formula & symmetry & case & functional & remark & isotropic ¹⁷⁷Hf hyperfine coupling a [MHz] & axial ¹⁷⁷Hf hyperfine coupling b (A∥ = a + 2b) [MHz] \\
\hline
monoclinic hafnium dioxide & P2₁/c, monoclinic & S-W pair (S_O–W_Hf), charge -1, spin 3/2, on the O site with 3 Hf at a mean 2.08 Å, about C1 symmetry, nucleus: Hf with 7 O at 2.05 to 2.31 Å, 3.13 Å from the atom with the most spin & HSE & hardly checked against measurements for such a metal; the isotropic part lacks core polarization & 5.95 & -0.13 \\